Computed values

[DFT (r2SCAN)] Pt4ZnO8 in #166: volume = 13 Å³/atom
[PET-MAD-S 1.6 (machine-learned potential)] BaSrAgP in #216: volume = 29 Å³/atom